DFT results

According to r²SCAN, monticellite (calcium magnesium orthosilicate) (Pnma) (at 600 K) has a phonon frequency below which 50% of the heat is carried of 90 1/cm and a phonon frequency below which 90% of the heat is carried of 276 1/cm.